[PBEsol] platinum (Pt) (Fm-3m), free-standing 0.68 nm thick (111) film, 3 atomic layers thick, top surface covered by an ordered hydrogen overlayer at 7.5 atoms nm⁻²: height of H above the film's highest atom = 1.09 Å, shortest distance from adsorbed H to Pt = 1.76 Å
[r2SCAN] copper dialuminide (CuAl2) (I4/mcm), free-standing 1.1 nm thick (100) film, 11 atomic planes, both surfaces truncated at the Al plane 1.09 Å above the next Al plane, ordered array of 3.5 H adatoms per nm² on the upper surface (remark: partly reconstructed from the ideal cut): height of H above the film's highest atom = 1.56 Å, shortest distance from adsorbed H to Al = 1.59 Å